Calculated properties

LAK with a full core hole on r2SCAN geometries predicts that an O atom (neighbours In at 2.09 Å (which has 6 O), In at 2.12 Å (6 O), In at 2.12 Å (6 O)) in amorphous In-Zn oxide (In:Zn = 2:1) (defect-free, quenched sample 7, 1 eV broadening, energy scale calibrated to ZnO's measured peak) (remark: not checked against measurements; a learned potential made the glass) has a peak cross-section of the O K-edge absorption (1st of 2 peaks) of 1.12 Mb and a peak cross-section of the O K-edge absorption (2nd of 2 peaks) of 0.77 Mb.
rev-vdW-DF2//r2SCAN+rVV10 gives the reaction O-H* + Ru(EtCp)2 → O-Ru(EtCp)* + EtCpH (first ligand exchange) on hydroxylated monoclinic HfO2(-111), with 2.3 terminal OH and 2.3 bridging OH per nm² (1.31 nm² cell) (remark: r2SCAN+rVV10 missed its lab check on barriers; the path ends above the lowest product, and the step's own rise may be far lower; the reference surface relaxed to a lower form) an overall barrier (largest rise from any state to a later one, desorption included) of 2.72 eV.
r2SCAN+rVV10 predicts that the reaction Si-N + HCl → Si-Cl + H-N of one molecule with one Si-N bond in a-Hf2Si2O5N2 (at one 1.75 Å bond picked for a low transition state, with the attacked Si bonded to 2 O and 2 N, and the leaving N to 3 Si at angles of 110° and 120° to the bond, at the transition state) (remark: a learned potential made the glass; other bonds change too; the attacked bond doesn't fully break; a higher saddle may lie on the way) has a Bader charge of the attacked Si of 3.15 e, a Bader charge of the leaving N of -2.17 e, a Bader charge of the molecule's Cl of -0.54 e and a Bader charge of the transferred H of 0.43 e.
optB88-vdW//rev-vdW-DF2 predicts that SiHCl3* → SiHCl2* + Cl* on O-precovered, Si-terminated tetragonal MoSi2(112) (12.1 O/nm²) (periodic surface cell of 1.24 square nanometres) (remark: not checked against measurements; the surface itself rearranges; the layer has a lower arrangement that the search missed; may include a further rebuilding of the surface) has a reaction energy (each species adsorbed separately) of -0.21 eV.
r2SCAN+rVV10 gives the band of the symmetric C-H stretch of CH2 bonded to C and O (the lower in wavenumber of 2 such; one mode per cell) at the reacting site after the step O-HfCl3* + glycol → O-HfCl2(OCH2CH2OH)* + HCl (earlier: HfCl4 binds at O-H and loses Cl as HCl) on α-cristobalite SiO2(101) with 4.9 single silanols per nm² (1.6 nm² cell) (remark: not checked against measurements; the product may have lower forms) an infrared intensity (per cell, field normal to the surface) of 0.0 km/mol.
r2SCAN+rVV10//rev-vdW-DF2 predicts that the reaction N2H4* → 2 NH2* on Ru(10-15) precovered with 1.2 dmbd per nm² (1.69 nm² cell, dmbd: 2,3-dimethylbutadiene) (remark: the same calculation in rev-vdW-DF2 missed its lab check on clean surfaces' barriers; the clean surface's cell may differ in width) has an energy of the transition state less that on the clean surface, both relative to the gas of 0.34 eV.
harmonic transition-state theory on optB88-vdW//rev-vdW-DF2 gives SiH4* → SiH3* + H* on a CoSi(100) slab (Co/Si-terminated) with a preadsorbed Cp coverage of 1.9 nm⁻² (periodic surface cell of 1.56 square nanometres) (remark: the same calculation in rev-vdW-DF2 missed its lab check on clean surfaces' barriers) a log10 of the forward rate constant in s⁻¹ (200 °C) of 12.1, a log10 of the forward rate constant in s⁻¹ (300 °C) of 12.4, a log10 of the forward rate constant in s⁻¹ (400 °C) of 12.6, a log10 of the backward rate constant in s⁻¹ (300 °C, per site at unit coverages) of 10.2 and a log10 of the reaction probability per collision from the gas (300 °C, if the layer doesn't block it) of 0.0.
G0W0@ωB97X-D3(BJ)//ωB97X-D3(BJ) gives gaseous SiH3(CH2SiMe3) (name: (trimethylsilylmethyl)silane) a binding energy of occupied level 7 (counted from the highest, with levels of like energy grouped) of 13.9 eV, a binding energy of occupied level 8 (counted from the highest, with levels of like energy grouped) of 14.3 eV, a binding energy of occupied level 9 (counted from the highest, with levels of like energy grouped) of 14.7 eV, a binding energy of occupied level 10 (counted from the highest, with levels of like energy grouped) of 15.7 eV and a binding energy of occupied level 11 (counted from the highest, with levels of like energy grouped) of 17.5 eV.